DFT results

compound, symmetry, case, theory, remark, result
Sr3Mg2, P4/mmm, "(110) facet, 11.8 Å thick film", HSE, -, calculated VBM–CBM gap 0.00 eV
SrZn2P2, I4/mmm, -, HSE, -, cell volume per atom 20.2 Å3/atom
delafossite silver indium oxide, R-3m, -, SevenNet-l3i5 (machine-learned potential), -, K0 111 GPa
Mn2Ga2Se5, P-3m1, -, r²SCAN+rVV10, not the ground state, lattice parameter a 3.865 Å; unit-cell edge length c 16.01 Å; theoretical density 5.163 g/cm³; mean nearest-neighbour (NN) spacing 2.471 Å; mean interlayer spacing ⟨d⟩ 16.01 Å
TaNb4Si3, I4/mcm, -, BEEF-vdW, doubtful: it includes the strain energy of another functional's geometry, formation energy per atom -0.64 eV atom⁻¹
hexagonal cesium cadmium bromide, -, "neutral V_Cd, 30-atom supercell, referenced to the pure elements", r²SCAN, -, formation energy 4.94 eV
GaAl3As2PBi, Cm, -, GGA-PBEsol, -, cell volume per atom 24.1 Å3/atom
W2TiSi2C5, R3m, "Ge_Si (site 2 of 2), on 1 of 8 sublattice sites", PET-OMat-S (machine-learned potential), -, substitution energy E_sub 1.15 eV